Computed values

According to HSE06, BiTaO4 (Pnna) has a magnetization M of 0.0 Bohr magnetons per atom.